Compound, Symmetry, System, Functional, Remark, Result
intermetallic Pt2SnBi3, Pm, -, "r2SCAN+rVV10, for the best-conducting or the mean polarisation", above a zero of ε1 at 0.90 eV that is too damped to count, energy of the lowest-lying plasmon mode for the most conducting or the mean polarization 15.63 eV
intermetallic Mn3Al5, I4/mmm, -, "r2SCAN, for the best-conducting or the mean polarisation", above a zero of ε1 at 0.61 eV that is too damped to count, energy of the lowest-lying plasmon mode for the most conducting or the mean polarization 17.42 eV
NbMoTe4, P-6m2, "wavelength: 3540, thickness: 10", "r2SCAN, for the best-conducting or the mean polarisation", -, "energy of the lowest-lying plasmon mode for the most conducting or the mean polarization 0.49 eV; interband onset energy (interband ε₂ = 1, best-conducting or average polarisation) 0.61 eV"
Ba4GaO, P21/m, -, "r2SCAN, for the best-conducting or the mean polarisation", above a zero of ε1 at 0.18 eV that is too damped to count, energy of the lowest-lying plasmon mode for the most conducting or the mean polarization 5.20 eV
titanium gallium carbide Ti3GaC4, Pm-3m, -, "r2SCAN, for the best-conducting or the mean polarisation", above a zero of ε1 at 1.47 eV that is too damped to count, energy of the lowest-lying plasmon mode for the most conducting or the mean polarization 11.58 eV
intermetallic CaCu3Ga2, P6/mmm, -, "r2SCAN, for the best-conducting or the mean polarisation", -, energy of the lowest-lying plasmon mode for the most conducting or the mean polarization 13.54 eV
Mn3Al2B2, Cmmm, -, "r2SCAN, for the best-conducting or the mean polarisation", above a zero of ε1 at 2.15 eV that is too damped to count, energy of the lowest-lying plasmon mode for the most conducting or the mean polarization 21.05 eV
PbTaS2, P63/mmc, -, "r2SCAN, for the best-conducting or the mean polarisation", above a zero of ε1 at 1.85 eV that is too damped to count, energy of the lowest-lying plasmon mode for the most conducting or the mean polarization 18.86 eV
Cu8K3Te2S4, C2/m, -, "r2SCAN+rVV10, for the best-conducting or the mean polarisation", above a zero of ε1 at 1.21 eV that is too damped to count, energy of the lowest-lying plasmon mode for the most conducting or the mean polarization 14.22 eV
hafnium titanium carbide Hf2Ti3C4, C2/m, -, "r2SCAN, for the best-conducting or the mean polarisation", above a zero of ε1 at 1.24 eV that is too damped to count, energy of the lowest-lying plasmon mode for the most conducting or the mean polarization 21.37 eV
MgTiIn2, P4/mmm, -, "r2SCAN+rVV10, for the best-conducting or the mean polarisation", above a zero of ε1 at 0.82 eV that is too damped to count, energy of the lowest-lying plasmon mode for the most conducting or the mean polarization 12.94 eV
Ni (nickel), Fm-3m, -, "r2SCAN, for the best-conducting or the mean polarisation", -, energy of the lowest-lying plasmon mode for the most conducting or the mean polarization 5.12 eV
A15 V3Ge, -, -, "r2SCAN, for the best-conducting or the mean polarisation", above a zero of ε1 at 0.82 eV that is too damped to count, energy of the lowest-lying plasmon mode for the most conducting or the mean polarization 20.47 eV
manganese iron germanide MnFe2Ge3, Cmmm, -, "r2SCAN, for the best-conducting or the mean polarisation", above a zero of ε1 at 0.83 eV that is too damped to count, energy of the lowest-lying plasmon mode for the most conducting or the mean polarization 18.77 eV
nickel aluminum silicide Ni8AlSi2, Immm, -, "r2SCAN, for the best-conducting or the mean polarisation", above a zero of ε1 at 3.28 eV that is too damped to count, energy of the lowest-lying plasmon mode for the most conducting or the mean polarization 18.86 eV
yttrium bismuth telluride Y3Bi2Te, P-3m1, -, "r2SCAN+rVV10, for the best-conducting or the mean polarisation", above a zero of ε1 at 0.98 eV that is too damped to count, energy of the lowest-lying plasmon mode for the most conducting or the mean polarization 15.25 eV